Simulation summary

formula; system; functional; remark; infrared intensity (per cell, field normal to the surface) [km/mol]
α-cristobalite SiO2(101) with 4.9 single silanols per nm²; "band of the O-C stretch of CH2 bonded to C and O (mixed with the skeletal bend at CH2 bonded to C and O; rock of CH2 bonded to C and O; the lower in wavenumber of 2 such; one mode per cell) at the reacting site after the step O-HfCl3* + glycol → O-HfCl2(OCH2CH2OH)* + HCl (earlier: HfCl4 binds at O-H and loses Cl as HCl), 1.6 nm² cell"; PBEsol; "not checked against measurements; another conformer than in r2SCAN+rVV10; the product may have lower forms"; 140
otherwise H-covered Si(110); band of the wag of BH2 bonded to Ge (one mode per cell) at the reacting site after the step BH3(g) → BH2* + H* (at two bonded surface atoms (bare Ge and bare Ge)), 1.3 nm² cell; r2SCAN+rVV10; "not checked against measurements; the product may have lower forms"; 2.0